First-principles data

HSE06 predicts that rhombohedral tellurium(VI) oxide (R-3c, rhombohedral) (-0.8% uniaxial strain parallel to [0001]) has a calculated Eg^dir of 2.991 eV.
PBEsol gives monoclinic GdLuO4 (Cm, monoclinic) a harmonic mean of the directional hole effective masses of 2.216 m_0 and a maximum spin magnetic moment on a single atom of 6.766 μB.
BLYP+U predicts that tetragonal Al2HfN4Zn (I-42m, tetragonal) has a mean electronic dielectric constant ε∞ of 5.457, a static refractive index n(0) averaged over directions of 2.336 and an optical birefringence (extraordinary minus ordinary) of 0.051.
optB88-vdW gives trigonal BrKPdS6 (P312, trigonal) (remark: doubtful: it relaxed to a cell whose proportions differ from the given one's by over 8%) a near-Fermi-level density of states (DOS, window half-width ≈ 0.2 eV) of 1.001 states/eV per atom.